First-principles data

A pair made of substitutional calcium on the aluminum site and a copper interstitial in corundum (Al2O3) (lowest-energy configuration for each charge state) was studied in HSE06 (remark: the supercell may bias an open shell's anisotropy; not checked against measurements), where its lowest principal value of the elastic dipole (positive if it expands the crystal) (charge +2, Fermi level at the valence band top) equals 30.2 eV, its middle principal value of the elastic dipole (positive if it expands the crystal) (charge +2, Fermi level at the valence band top) equals 32.3 eV and its highest principal value of the elastic dipole (positive if it expands the crystal) (charge +2, Fermi level at the valence band top) equals 57.0 eV.
A pair made of substitutional niobium on the hafnium site and a nitrogen interstitial in monoclinic HfO2 (P21/c) (lowest-energy configuration for each charge state) was studied in HSE06 (remark: not checked against measurements), where its lowest principal value of the elastic dipole (positive if it expands the crystal) (charge 0) equals -3.4 eV, its middle principal value of the elastic dipole (positive if it expands the crystal) (charge 0) equals 3.0 eV and its highest principal value of the elastic dipole (positive if it expands the crystal) (charge 0) equals 8.2 eV.
Within HSE06, a pair made of substitutional lanthanum on the zirconium site and a hydrogen interstitial in monoclinic O2Zr (lowest-energy configuration for each charge state) (remark: not checked against measurements) is found to have a lowest principal value of the elastic dipole (positive if it expands the crystal) (charge -2, Fermi level at the valence band top) of 12.7 eV, a middle principal value of the elastic dipole (positive if it expands the crystal) (charge -2, Fermi level at the valence band top) of 17.4 eV and a highest principal value of the elastic dipole (positive if it expands the crystal) (charge -2, Fermi level at the valence band top) of 25.5 eV.
A pair made of an indium substitutional and a selenium substitutional in c-Si (lowest-energy configuration for each charge state) was studied in HSE06, where its lowest principal value of the elastic dipole (positive if it expands the crystal) (charge +1, Fermi level at the valence band top) equals 9.0 eV, its middle principal value of the elastic dipole (positive if it expands the crystal) (charge +1, Fermi level at the valence band top) equals 10.2 eV and its highest principal value of the elastic dipole (positive if it expands the crystal) (charge +1, Fermi level at the valence band top) equals 10.2 eV.